Simulation summary

At the optB88-vdW//rev-vdW-DF2 level, the surface reaction AlCl(ads) + H(ads) → Al(ads) + HCl(ads) on Mo(110) (remark: the same calculation in rev-vdW-DF2 missed its lab check; a lower path, on which other bonds change too, may exist; a much lower path may exist) shows a ΔE‡ from the separately adsorbed reactants of 3.39 eV.
According to r2SCAN+rVV10, Ca,O-codoped wurtzite Al₀.₆₇Sc₀.₃₃N with 8.33% of the cation sites occupied by Ca and 8.33% of the anion sites by O (unstressed, disorder represented by a single Al₂₈Sc₁₆Ca₄N₄₄O₄ quasirandom cell) has a mean basal-plane Born effective charge of N (⊥ c) of -2.78 e, an average Born effective charge of N, ∥ c of -2.88 e, a mean basal-plane Born effective charge of O (⊥ c) of -2.27 e and an average Born effective charge of O, ∥ c of -2.55 e.
According to r2SCAN+rVV10, one N2 molecule in amorphous-phase HfO₂ (min.-energy site, 1 cell, d(center–nearest atom) = 1.96 Å in pristine glass, min. contact d(N···O) = 2.23 Å) (remark: not checked against measurements; a learned potential made the glass; for the intact gas, which may also react with the glass) has an energy of solution from the gas phase (negative if energetically favourable) of 1.63 eV and a ZPE correction to the solution energy of 0.10 eV.
According to ωB97M-V/SMD//B3LYP-D4, the first transition state in the aqueous cleavage of the Si-O bond of Si(OH)3-OH by NH2O⁻ (3 further explicit waters, etchant at 1 mol/L, associative path; at this point: Si-O forms) has a Si-O WBO (bond to leaving group) of 0.61, an IAO partial charge of the central Si of 1.87 e, an intrinsic atomic orbital (IAO) charge of the departing oxygen of -0.91 e and a Wiberg index for the partially formed Si-O bond of 0.25.
At the HSE06 on r2SCAN geometries level, a Zn atom (bonded to 4 O; to 5 O without the defect; 2.12 Å from the defect) at interstitial H (charge -1; as a hydroxyl; nearest metals Zn at 2.1 Å, In at 2.4 Å, Zn at 2.5 Å, Zn at 2.6 Å and Zn at 2.9 Å) in amorphous In-Ga-Zn oxide (In:Ga:Zn = 5:1:6) (remark: such values missed their lab check; a learned potential made the glass; the structure isn't a minimum in HSE06; it may ionize in a larger cell; metals trap two of the electrons, and in HSE06 such forms are almost never as stable as charge +1; includes a lasting rearrangement of the glass) shows a ⁶⁷Zn quadrupolar coupling constant C_Q of -28.0 MHz.
According to DFT-r2SCAN, an In atom (bonded to 6 O; 2.64 Å from the defect) at interstitial H (charge -1; as H on metal; nearest metals In at 1.9 Å, In at 1.9 Å, In at 2.6 Å, In at 2.6 Å and In at 3.8 Å) in In₂O₃ with an amorphous structure (remark: not checked against measurements; a learned potential made the glass; usually not the lowest form at this charge; without the cell's charged background, about 0.2 eV higher per unit of positive charge; with the core hole its sign may differ) has a ΔE_B(In 1s, initial state) with respect to the pristine-film In average of -0.31 eV and a defect-induced initial-state shift in the In 1s binding energy of the same atom of 0.10 eV.
At the r2SCAN-D4//ωB97X-D3(BJ) level, the gas-phase dissociative ionization e⁻ + Ru(CO)4(CNMe) → Ru(CO)4⁺ + CNMe + 2 e⁻ (CNMe: methyl isocyanide) (remark: not checked against measurements) shows an E_th (thermochemical, 0 K) of 9.46 eV.
According to HISS, F on O's site in amorphous In-Ga oxide (In:Ga = 3:1) (remark: a learned potential made the glass; not checked against measurements; the sites that gave a value needn't be typical) has a SD over sites of the energy of incorporation from ½F₂ into an existing oxygen vacancy (charge 0 before, +1 after, Fermi level at the conduction band edge) of 0.39 eV.
According to ωB97M-V//ωB97X-D3(BJ), the gas-phase silylation reaction TaCl₅ + SiH₂Cl₂ → Ta(SiHCl₂)Cl₄ + HCl (remark: not checked against measurements) has an enthalpy of reaction at 298 K of 112.4 kJ mol⁻¹, a reaction free energy ΔG at 100 °C and 1 bar of 116.6 kJ mol⁻¹, a reaction free energy ΔG at 200 °C and 1 bar of 117.9 kJ mol⁻¹, a reaction free energy ΔG at 300 °C and 1 bar of 119.1 kJ mol⁻¹ and a reaction free energy ΔG at 400 °C and 1 bar of 120.3 kJ mol⁻¹.
At the r2SCAN+rVV10 level, adsorbate-free Ni(110) (simulation cell with a 0.68 nm² cross-section parallel to the surface) (remark: its electronic state is in doubt) shows a surface work function of 4.31 eV.
According to DFT-PBEsol, oxygen-deficient ferroelectric o-phase Hf₀.₇₅Zr₀.₂₅O₂ (Pca2_1), uncompensated, O-site vacancy fraction 4.69% (zero stress, single Hf₂₄Zr₈O₆₁ SQS, homogeneous polarization switching via the tetragonal phase) (remark: not checked against measurements) has a polarisation switching barrier of 64.8 meV per formula unit, an energy of the polarization-reversed state with respect to the starting state, for a fixed dopant arrangement of 4.7 meV per formula unit and a P_s = ΔP/2 along the c axis of 56.0 μC/cm².
At the DFT (LDA) level, polar o-phase HfO₂ with Zr on 75% of cation sites, the dopants occupying neighbouring cation planes one after another, perpendicular to the Pca2_1 c axis (no applied stress or strain, modeled with a Zr₂₄Hf₈O₆₄ cell) (remark: not checked against measurements) shows an average high-frequency dielectric constant ε_∞ of 5.42.
At the rev-vdW-DF2 level, RuI₂/RuSi(110) (CsCl-type, Ru/Si-terminated) shows a Bader charge on the adsorbate (net) of -0.87 e, an adsorbate-induced work function change, one adsorbate per 0.97 nm² of -0.13 eV and a maximum harmonic vibrational wavenumber of the adsorbate of 239 cm⁻¹.
According to DFT-r2SCAN, a freestanding [110]-oriented nanowire, 1.34 nm in diameter, of NiSi₂ (Fm3̄m) (41-atom Ni₁₄Si₂₇ repeat unit) has an average relaxation-induced bond strain with respect to the ideal as-cut geometry of -1.2 % and a largest center-to-center distance between atoms across the nanowire of 12.3 angstrom.
At the PBE0-D3(BJ) level, gaseous In(OiPr) shows a permanent electric dipole moment of 1.33 D, an ε_HOMO of -6.61 eV, a calculated HOMO–LUMO gap of 5.27 eV, a zero-point vibrational correction of 253.7 kJ mol⁻¹, a standard molar entropy at 298 K of 360 J/(mol K) and a harmonic IR peak position of the most intense band of 1198 cm⁻¹.
At the PBEsol on HSE06 geometries level, B at the C position (B_C) in 3C-SiC (3C polytype, charge +1, spin 1, about C3v symmetry, nucleus: C with 4 Si at 1.88 to 1.90 Å, 3.09 Å from the atom with the most spin, mean of 6 alike) (remark: the ground state is unsure) shows an isotropic HFCC for ¹³C of 4.07 MHz, a dipolar ¹³C hyperfine coupling constant T (A∥ = a_iso + 2T) of 3.26 MHz and a local spin population from Voronoi analysis of 0.072 electrons.
At the DFT-r2SCAN level, a Zn atom (bonded to 4 O; to 5 O without the defect; 2.22 Å from the defect) at an O vacancy (charge 0; the missing O was bonded to 2 In, 1 Ga and 1 Zn; nearest metals Ga at 1.7 Å, In at 2.0 Å, In at 2.2 Å, Zn at 2.2 Å and Zn at 3.1 Å) in a-In–Ga–Zn–O with cation ratio In:Ga:Zn = 2:1:1 (remark: such values missed their lab check; a learned potential made the glass; it may ionize in a larger cell) shows a ⁶⁷Zn quadrupolar coupling constant C_Q of 19.0 MHz and an EFG asymmetry parameter η of 0.88.
According to r2SCAN-D4//ωB97X-D3(BJ), the product complex of the gas-phase ligand exchange Ir(acac)(CO)2 + BCl3 → IrCl(CO)2 + BCl2OC(CH3)(CHC(CH3)(O)) (singlet; acac: acetylacetonate) (remark: not checked against measurements) has a ΔH_298 with respect to the isolated reactants of -121.9 kJ mol⁻¹.
According to PBE0-D3(BJ)//ωB97X-D3(BJ), the gas-phase dissociative ionization e⁻ + W(iPr)F5 → WF5⁺ + iPr + 2 e⁻ (remark: not checked against measurements) has an E_th (thermochemical, 0 K) of 10.82 eV.
At the HSE06 ΔSCF on r2SCAN+rVV10 geometries level, a C atom (in CO2; bonded to 2 O, and to C of the surface) of reacted CO2 (turned into C2H3O2 (with CH3 from the slab, on Si)) on fully CH₃-functionalized Si(111), one CH₃ per top-layer atom (adsorbate coverage of 0.87 per nm²) (remark: not checked against measurements; other products may be lower; less sure, as electrons probably drifted into a level that the hole pulls down) shows a C 1s binding energy shift relative to C bonded to 2 O in gas-phase CO₂ of -5.47 eV.
According to PBE0-D3(BJ)//ωB97X-D3(BJ), gaseous CoCp(C2H4) (name: (cyclopentadienyl)(ethylene)cobalt) (remark: not checked against measurements) has an IE_v of 7.28 eV, a first adiabatic ionization energy of 6.73 eV, a vertical electron affinity of 0.04 eV, an electron affinity E(optimized neutral) − E(optimized anion) of 0.46 eV and a vertical photodetachment energy of the anion of 0.53 eV.
According to r2SCAN + Boltzmann transport with electron-phonon scattering, ScAu₄ (I4/m) (remark: this method missed its lab check on Hall coefficients for a constant mean free path) has an ordinary low-field Hall coefficient R_H for B ∥ a at 295 K (negative for electrons) of 2.36 ×10⁻¹⁰ m³/C, an ordinary weak-field Hall coefficient at 295 K with the field along the c axis (negative for electron-like carriers) of -0.612 ×10⁻¹⁰ m³/C, an orientation-averaged normal Hall coefficient at 295 K (low field, negative for n-type conduction) of 1.37 ×10⁻¹⁰ m³/C and a Hall mobility μ_H limited by electron-phonon scattering (T = 295 K, from orientationally averaged quantities) of 13 cm²/Vs.
According to rev-vdW-DF2, CF on clean C54-TiSi₂(001) (coverage 0.64 × 10¹⁴ cm⁻², molecular state) (remark: not checked against measurements; may include a relaxation of the slab itself; the thin slab distorts; the surface is metastable, as it has a lower form; at best metastable, as a reacted form is lower in r2SCAN+rVV10) has an electronic adsorption energy ΔE_ads, exothermic negative of -5.15 eV.
According to ωB97M-V//ωB97X-D3(BJ), the loss of F⁻ from WF₄(OH) on gas-phase electron attachment to leave neutral WF₃(OH) (remark: not checked against measurements) has an E_th (thermochemical, 0 K) of 1.44 eV.